Computed values

- (N,N'-diisopropylacetamidinato)copper dimer adsorbed on α-cristobalite SiO2(101) with 4.9 single silanols per nm², coverage 0.61 per nm², intact: HSE06-D3//r2SCAN+rVV10 (remark: the same calculation in r2SCAN+rVV10 missed its lab check) electronic adsorption energy ΔE$_{ads}$, exothermic negative -1.75 eV
- CO adsorbed on silicon (100)-(2×1) terminated with one Cl per dimer atom, molecular adsorbate, areal density 0.85 nm⁻²: RPBE-D3//r2SCAN+rVV10 (remark: not checked against measurements) electronic adsorption energy ΔE$_{ads}$, exothermic negative -0.10 eV